Compound, Case, Functional, Remark, Arrhenius activation energy of the reaction from the adsorbed state (400 °C) [eV], Log10 of the rate constant of the reaction from the adsorbed state in s⁻¹ (400 °C), Log10 of the reverse rate constant in s⁻¹ (400 °C), Arrhenius activation energy of desorption of the gaseous product (400 °C) [eV], Log10 of the rate constant of desorption of the gaseous product in s⁻¹ (400 °C), Log10 of the reaction probability per collision (400 °C)
non-crystalline SiO₂ with 4.1 surface OH groups per square nanometer, "reaction O-H* + MoO2Cl2 → O-MoO2Cl* + HCl at a full inhibitor layer of trimethoxy(propyl)silane (bound by Si(nPr)(OMe)3 + H* → SiC5H13O2* + CH4O; 2.8 per nm²), less one molecule per cell,, 1.45 nm² slab cell, gas phase at 10 Pa", transition-state theory on optB88-vdW//r²SCAN+rVV10, not checked against measurements; one patch of a glass that a learned potential made; the slab has a lower form; with estimated vibrations, 0.87, 6.7, 7.6, 0.41, 12.2, -3.9